Computed values

| crystal | symmetry | system | theory | remark | result |
|---|---|---|---|---|---|
| LaIrPdAs₂ (lanthanum iridium palladium arsenide) | P4/nmm, No. 129 | Zr incorporated on the La sublattice, 1-in-8 replacement | optB88-vdW | doubtful: it includes the strain energy of another functional's geometry | substitution energy E_sub 2.5 eV |
| CdSn₂O₂Br₂ | C2/m, No. 12 | - | HSE06 | - | electron band mass 0.43 m_0 |